Simulation summary

r2SCAN meta-GGA run on (10-11)-oriented Zr₂AlN surface [P6₃/mmc] finished: surface energy per unit area = 1.74 J/m^2
r2SCAN meta-GGA run on Sc4SnS8 [C2/m], (201) surface finished: surface energy per unit area = 0.32 J/m^2
r2SCAN meta-GGA run on (0001)-oriented CaSiTeO₆ surface [P-6c2] finished: surface energy per unit area = 1.14 J/m^2
r2SCAN+rVV10 run on CdGa2GeAs4 [Pmn21], (210) surface finished: surface energy per unit area = 0.67 J/m^2